When TiCu<sub>4</sub>Se<sub>4</sub> in I-42m is calculated with PET-OMat-S (machine-learned potential), the lowest optical phonon at the zone centre (negative if imaginary) is 59.69 cm⁻¹, the mean lattice thermal conductivity at 300 K is 2.095 W/(m K), the lattice thermal conductivity across the c axis at 300 K is 2.230 W/(m K), the lattice thermal conductivity along the c axis at 300 K is 1.826 W/(m K) and the mean lattice thermal conductivity at 300 K with a single isotope of each element is 2.102 W/(m K).
We ran HSE06 on SnBa<sub>3</sub>O in Pm-3m (fixed Sr<sub>3</sub>SnO cell) and found that its lowest optical phonon at the zone centre (negative if imaginary) is 31.74 cm⁻¹.
We ran PBEsol on PdAg<sub>2</sub>S<sub>2</sub> in Cmc2<sub>1</sub> (fixed Na<sub>2</sub>PdS<sub>2</sub> cell) and found that its lowest optical phonon at the zone centre (negative if imaginary) is -34.14 cm⁻¹.
When PtLaGe<sub>3</sub> in I4mm (ε_[001] = +1.5%, uniaxial) is calculated with r2SCAN, the lowest optical phonon at the zone centre (negative if imaginary) is 76.59 cm⁻¹.
When Ge<sub>2</sub>TeSe<sub>4</sub>S<sub>2</sub> in C2 (fixed Sn<sub>2</sub>TeSe<sub>4</sub>S<sub>2</sub> cell) is calculated with r2SCAN+rVV10, the lowest optical phonon at the zone centre (negative if imaginary) is 38.10 cm⁻¹.
When Li2NiO2 in P-3m1 is calculated with r2SCAN, the lowest optical phonon at the zone centre (negative if imaginary) is 277.4 cm⁻¹.
When GaSb<sub>3</sub>As<sub>4</sub> in P-3m1 is calculated with HSE06, the lowest optical phonon at the zone centre (negative if imaginary) is -125.0 cm⁻¹.
We ran r2SCAN on Ga<sub>2</sub>In<sub>2</sub>NSb<sub>3</sub> in Cm (under an applied pressure of 3 GPa) and found that its lowest optical phonon at the zone centre (negative if imaginary) is 35.77 cm⁻¹.